rev-vdW-DF2 predicts that the band of the bend of GeH bonded to three Ge (4 modes per cell) at the reacting site before the step GeH3* → GeH* + H2(g) (at two bonded surface atoms (Ge-GeH3 and Ge-H)) on otherwise H-terminated Ge(110) (1.4 nm² cell) has an ω_harm (intensity-weighted mean) of 537 cm⁻¹.

r2SCAN predicts that an O atom (bonded to 2 In and 2 Zn; 3.30 Å from the defect) at interstitial H (charge -1; as H on metal; nearest metals Zn at 1.6 Å, In at 1.9 Å, Zn at 2.7 Å, Zn at 2.8 Å and Zn at 2.8 Å) in amorphous InZnO_x (In/Zn = 1/2) (remark: not checked against measurements; a learned potential made the glass; the structure isn't a minimum in HSE06; usually not the lowest form at this charge; without the cell's charged background, about 0.2 eV higher per unit of positive charge; with the core hole its sign may differ) has an initial-state O 1s core-level binding energy shift relative to the O average in the defect-free film of -0.08 eV and an initial-state O 1s core-level binding energy shift relative to the same atom in the defect-free structure of -0.19 eV.

optB88-vdW on rev-vdW-DF2 geometries predicts that an ordered monolayer of the carboxylic acid C12H24O3 (R-COOH → RCOO* + ½ H2, R = 11-hydroxyundecyl) on pristine Mo(110) (4.09 molecules per nm², 2 per cell) (remark: not checked against measurements; noisy by about 0.05 eV) has a work function Φ of the uncoated substrate of 4.85 eV.

r2SCAN predicts that an O atom (bonded to 3 In and 1 Zn; 2.76 Å from the defect) at an O vacancy (charge +2; the missing O was bonded to 1 In and 2 Zn; nearest metals In at 2.2 Å, Zn at 2.4 Å, Zn at 2.5 Å, Ga at 2.7 Å and Ga at 2.8 Å) in InGaZnO4 (amorphous) (remark: not checked against measurements; a learned potential made the glass; without the cell's charged background, about 0.2 eV higher per unit of positive charge; with the core hole its sign may differ) has an initial-state O 1s core-level binding energy shift relative to the O average in the defect-free film of 0.12 eV and an initial-state O 1s core-level binding energy shift relative to the same atom in the defect-free structure of 0.44 eV.